Computed values

We ran DFT-PBE on Co2MnS4 (Fd-3m) and found that its maximum local magnetic moment is 3.43 μB, its Js is 0.00 T and its energy advantage of parallel spin alignment over the best alternative arrangement is -180 meV per magnetic atom.
We ran DFT (r2SCAN) on CuAlO(PO4) (C2/m) and found that its maximum local magnetic moment is 0.70 μB, its Js is 0.00 T and its energy advantage of parallel spin alignment over the best alternative arrangement is -3 meV per magnetic atom.
When HgB3O5 (P-1) is calculated with r²SCAN+rVV10, the inter-chain binding energy per unit length is 380 meV/Å.
We ran hybrid DFT (HSE06) on the hafnium tantalum nitride HfTaN3 (Pnma) and found that its theoretical band gap is 0.00 eV.